cubic Cd$_3$In (space group Pm-3m, #221) | MACE-MPA-0 (machine-learned potential) (remark: without LO-TO splitting) | highest zone-center phonon frequency: 110 cm-1